Simulation summary

formula	space group	case	method	remark	adsorption energy per O atom relative to ½ O2 (negative = bound, no ZPE) [eV]
Ru	P63/mmc	free-standing 1.71 nm thick (0001) film, 8 atomic layers, with 7.9 O atoms/nm² adsorbed in an ordered layer on the top face	PBEsol on rescaled r2SCAN geometries	not checked against measurements	-2.91
CoSi	P213, no. 198	substrate-free layer, 1.1 nm thick, parallel to the (100) plane, 20 atomic layers thick, Co/Si termination on both sides, each cut 0.87 Å above the adjacent Co/Si layer, ordered O adsorption on the top side at a coverage of 5.2 atoms/nm²	r2SCAN	not checked against measurements; magnetic here, unlike the bulk, perhaps spuriously	-2.85
Al3Sc	Pm-3m, no. 221	substrate-free layer, 0.72 nm thick, parallel to the (110) plane, 5 atomic planes, Al termination on each side, ordered O adsorption on the top surface at 4.2 atoms nm⁻²	r2SCAN	not checked against measurements	-4.58
NiAl	Pm-3m, no. 221	substrate-free layer, 0.74 nm thick, parallel to the (111) plane, 9 atomic planes, Al termination on each side, ordered O adsorption on the top surface at 7.1 atoms nm⁻²	PBEsol on rescaled r2SCAN geometries	not checked against measurements	-3.01
MoSi2	I4/mmm, no. 139	substrate-free layer, 1.81 nm thick, parallel to the (110) plane, 8 layers of atoms, upper face decorated with ordered oxygen adatoms at an areal density of 5.6 nm⁻²	RPBE on rescaled r2SCAN geometries	not checked against measurements	-2.81
Cu	Fm-3m, no. 225	substrate-free layer, 0.62 nm thick, parallel to the (111) plane, 3 layers of atoms, upper face decorated with ordered oxygen adatoms at an areal density of 9 nm⁻²	PBEsol on rescaled r2SCAN geometries	not checked against measurements	-1.09
NbAs	I41md, no. 109	substrate-free layer, 1.18 nm thick, parallel to the (001) plane, 8 atomic planes, different top and bottom terminations (top: Nb), ordered array of 8.3 O adatoms per nm² on the upper surface	PBEsol on rescaled r2SCAN geometries	not checked against measurements	-4.15
RhAl	Pm-3m	free-standing 1.05 nm thick (110) film, 5 atomic layers, with 8 O atoms/nm² adsorbed in an ordered layer on the top face	PBEsol on rescaled r2SCAN geometries	not checked against measurements	-3.05
CuAl2	I4/mcm, no. 140	substrate-free layer, 0.57 nm thick, parallel to the (110) plane, 5-layer slab, Al-terminated on both sides, outermost Al–Al interlayer spacing 1.35 Å before relaxation, ordered O adlayer on the top surface at 4.9 atoms/nm²	RPBE on rescaled r2SCAN geometries	not checked against measurements	-3.81
Ir	Fm-3m, no. 225	substrate-free layer, 0.77 nm thick, parallel to the (100) plane, 4 layers of atoms, upper face decorated with ordered oxygen adatoms at an areal density of 6.7 nm⁻²	r2SCAN	not checked against measurements	-2.08
NiSi	Pnma, no. 62	substrate-free layer, 0.77 nm thick, parallel to the (100) plane, slab of 12 atomic layers cleaved to leave Si 0.87 Å above the underlying Ni plane on each face, upper face carrying an ordered array of 5.4 O adatoms per nm²	PBEsol on rescaled r2SCAN geometries	not checked against measurements	-3.14
RuAl	Pm-3m	free-standing 0.78 nm thick (111) film, 9 atomic layers, both faces Al-terminated, with 6.5 O atoms/nm² adsorbed in an ordered layer on the top face	PBEsol on rescaled r2SCAN geometries	not checked against measurements	-2.75
TiN	Fm-3m, no. 225	substrate-free layer, 0.64 nm thick, parallel to the (100) plane, 3 layers of atoms, upper face decorated with ordered oxygen adatoms at an areal density of 5.6 nm⁻²	RPBE on rescaled r2SCAN geometries	not checked against measurements; partly reconstructed from the ideal cut	-2.44
W	Im-3m	free-standing 0.67 nm thick (110) film, 3 atomic layers, with 7 O atoms/nm² adsorbed in an ordered layer on the top face	r2SCAN	not checked against measurements	-4.31
CoSi2	Fm-3m, no. 225	substrate-free layer, 0.71 nm thick, parallel to the (100) plane, 5 atomic planes, Si termination on each side, ordered O adsorption on the top surface at 7.1 atoms nm⁻²	r2SCAN	not checked against measurements	-3.29